[r²SCAN+rVV10] hydroxylated (101) surface of α-cristobalite SiO2, 4.9 OH nm⁻², all single silanols, reaction O-Si(nPr)(OMe)2* + H2O + H2O → O-Si(nPr)(OH)(OMe)* + MeOH + H2O (co-reactant's ligand exchange; following O-H* + Si(nPr)(OMe)3 → O-Si(nPr)(OMe)2* + MeOH; the grafted Si is bonded to one O of the surface), 1.63 nm² cell: ZPE shift of the forward reaction barrier, from the adsorbed state = 0.01 eV, zero-point energy correction to the transition-state energy relative to the separated reactants = 0.23 eV, zero-point correction to the co-adsorption energy of both molecules before reaction = 0.22 eV, ZPE(separated products) − ZPE(separated reactants) = 0.05 eV